Simulation summary

With r2SCAN meta-GGA, we obtain for Ga2Ho (P6/mmm) a 450 nm reflectance of 43 %, a 550 nm reflectance of 46 %, a 633 nm reflectance of 52 % and a 650 nm reflectance of 53 %.

With r2SCAN meta-GGA, we obtain for Pd3Pt4In (C2/m) a 450 nm reflectance of 63 %, a 550 nm reflectance of 69 %, a 633 nm reflectance of 72 % and a 650 nm reflectance of 72 %.

Calculations on Ga2ScSr (P4/mmm) with r2SCAN meta-GGA yield a 450 nm reflectance of 55 %, a 550 nm reflectance of 57 %, a 633 nm reflectance of 59 % and a 650 nm reflectance of 58 %.

Calculations on Sc2TiGaN (P4/mmm) with r2SCAN meta-GGA yield a 450 nm reflectance of 52 %, a 550 nm reflectance of 53 %, a 633 nm reflectance of 48 % and a 650 nm reflectance of 47 %.

Calculations on Hg2SeTe (R3m) with r2SCAN+rVV10 yield a 450 nm reflectance of 31 %, a 550 nm reflectance of 36 %, a 633 nm reflectance of 38 % and a 650 nm reflectance of 38 %.

With r2SCAN meta-GGA, we obtain for Ir3La (R-3m) a 450 nm reflectance of 59 %, a 550 nm reflectance of 62 %, a 633 nm reflectance of 65 % and a 650 nm reflectance of 65 %.

With r2SCAN meta-GGA, we obtain for Ga3Ru2Sr2 (C2/m) a 450 nm reflectance of 41 %, a 550 nm reflectance of 48 %, a 633 nm reflectance of 54 % and a 650 nm reflectance of 54 %.

Calculations on AlNi9Si2 (P4/mmm) with r2SCAN meta-GGA yield a 450 nm reflectance of 64 %, a 550 nm reflectance of 67 %, a 633 nm reflectance of 68 % and a 650 nm reflectance of 69 %.

Calculations on Ba2YB18 (P4/mmm) with r2SCAN meta-GGA yield a 450 nm reflectance of 29 %, a 550 nm reflectance of 25 %, a 633 nm reflectance of 20 % and a 650 nm reflectance of 19 %.

Calculations on Th5PSe4 (I4/mmm) with r2SCAN+rVV10 yield a 450 nm reflectance of 18 %, a 550 nm reflectance of 57 %, a 633 nm reflectance of 71 % and a 650 nm reflectance of 73 %.

With r2SCAN meta-GGA, we obtain for AuGa5Sr2 (Cmcm) a 450 nm reflectance of 58 %, a 550 nm reflectance of 59 %, a 633 nm reflectance of 57 % and a 650 nm reflectance of 58 %.

Calculations on Ba3Ga2Zn3 (Cmcm) with r2SCAN meta-GGA yield a 450 nm reflectance of 45 %, a 550 nm reflectance of 47 %, a 633 nm reflectance of 43 % and a 650 nm reflectance of 44 %.

Calculations on Al4Cu4La3 (I-43m) with r2SCAN meta-GGA yield a 450 nm reflectance of 56 %, a 550 nm reflectance of 57 %, a 633 nm reflectance of 55 % and a 650 nm reflectance of 53 %.

Calculations on In5Mg6Sr3 (Immm) with r2SCAN meta-GGA yield a 450 nm reflectance of 65 %, a 550 nm reflectance of 67 %, a 633 nm reflectance of 67 % and a 650 nm reflectance of 67 %.

With r2SCAN meta-GGA, we obtain for Heusler GeNi2Zn a 450 nm reflectance of 48 %, a 550 nm reflectance of 42 %, a 633 nm reflectance of 36 % and a 650 nm reflectance of 37 %.

Calculations on Ni2YbZn3 (P6/mmm) with r2SCAN meta-GGA yield a 450 nm reflectance of 55 %, a 550 nm reflectance of 51 %, a 633 nm reflectance of 55 % and a 650 nm reflectance of 57 %.